First-principles data

- Pb$_{8}$O$_{5}$(AsO$_{4}$)$_{2}$ (C2/m): r2SCAN shifted to the HSE06 gap refractive index at 589 nm in a direction 43° from the a axis 2.26, b-axis refractive index at 589 nm 2.27, refractive index at 589 nm at 35° to the c axis 2.31
- CaVAs$_{2}$O$_{7}$ (P2$_{1}$/c): r2SCAN+U shifted to the HSE06 gap refractive index at 589 nm in a direction 7° from the a axis 1.84, b-axis refractive index at 589 nm 1.90, refractive index at 589 nm for light polarized nearly perpendicular to the ab plane 1.91
- EuH$_{2}$P$_{2}$O$_{7}$ (C2/c): r2SCAN shifted to the HSE06 gap refractive index at 589 nm in a direction 34° from the a axis 1.54, refractive index at 589 nm at 23° to the c axis 1.55, b-axis refractive index at 589 nm 1.60
- C$_{10}$H$_{16}$Cl$_{3}$N$_{5}$Os (C2/c): r2SCAN+rVV10 shifted to the HSE06 gap refractive index at 589 nm in a direction 42° from the a axis 1.79, refractive index at 589 nm at 43° to the c axis 1.84, b-axis refractive index at 589 nm 1.89
- vanadium tetrafluoride (C2/c): r2SCAN+U+rVV10 shifted to the HSE06 gap refractive index at 589 nm at 41° to the c axis 1.60, b-axis refractive index at 589 nm 1.65, refractive index at 589 nm in a direction 40° from the a axis 1.77
- C$_{12}$H$_{26}$N$_{8}$O$_{10}$Pt (P$\bar{1}$): r2SCAN+rVV10 shifted to the HSE06 gap real part of the refractive index at 589 nm with the electric field 41° off the b axis 1.61, refractive index at 589 nm at 26° to the c axis 1.77, refractive index at 589 nm in a direction 25° from the a axis 1.84
- RbPmMgBr$_{6}$ (rubidium promethium magnesium bromide) (P$\bar{3}$1c): r2SCAN+rVV10 shifted to the HSE06 gap RI at 589 nm (polarization ⊥ c) 1.79, refractive index n in the crystallographic c direction at λ = 589 nm 1.76
- AlSiO$_{3}$(OH) phase Egg: r2SCAN shifted to the HSE06 gap refractive index at 589 nm in a direction 27° from the a axis 1.70, b-axis refractive index at 589 nm 1.72, refractive index at 589 nm at 13° to the c axis 1.72 [expt.: AlSiO3(OH) (pianlinite): refractive index 1.539 (at 589 nm, single value)]
- NiSc2TiO6 (R3): r2SCAN+U shifted to the HSE06 gap RI at 589 nm (polarization ⊥ c) 2.21, refractive index n in the crystallographic c direction at λ = 589 nm 2.15
- Sr$_{2}$Mn(PO$_{4}$)(P$_{2}$O$_{7}$) (P2$_{1}$/c): r2SCAN+U shifted to the HSE06 gap refractive index at 589 nm in a direction 3° from the a axis 1.68, b-axis refractive index at 589 nm 1.74, refractive index at 589 nm for light polarized nearly perpendicular to the ab plane 1.79
- Ba$_{8}$CoTi$_{3}$Si$_{8}$O$_{32}$ (P4): r2SCAN+U shifted to the HSE06 gap RI at 589 nm (polarization ⊥ c) 1.79, refractive index n in the crystallographic c direction at λ = 589 nm 1.85
- SrDy$_{2}$CuO$_{5}$ (strontium dysprosium copper oxide) (Pnma): r2SCAN shifted to the HSE06 gap real part of the refractive index for E ∥ a at 589 nm 2.06, b-axis refractive index at 589 nm 2.04, refractive index n in the crystallographic c direction at λ = 589 nm 1.95
- MgHF$_{3}$ (P2$_{1}$/m): r2SCAN+rVV10 shifted to the HSE06 gap refractive index at 589 nm in a direction 18° from the a axis 1.33, b-axis refractive index at 589 nm 1.34, refractive index at 589 nm at 25° to the c axis 1.40
- C$_{6}$H$_{5}$BKN$_{3}$ (P$\bar{1}$): r2SCAN+rVV10 shifted to the HSE06 gap refractive index at 589 nm at 27° to the c axis 1.56, refractive index at 589 nm in a direction 29° from the a axis 1.57, real part of the refractive index at 589 nm with the electric field 18° off the b axis 1.70
- C18H14O3 (P-1): r2SCAN+rVV10 shifted to the HSE06 gap real part of the refractive index at 589 nm with the electric field 27° off the b axis 1.61, refractive index at 589 nm in a direction 55° from the a axis 2.17, refractive index at 589 nm at 30° to the c axis 2.94
- nickel tellurite (Pnma): r2SCAN+U shifted to the HSE06 gap real part of the refractive index for E ∥ a at 589 nm 2.24, b-axis refractive index at 589 nm 2.38, refractive index n in the crystallographic c direction at λ = 589 nm 2.33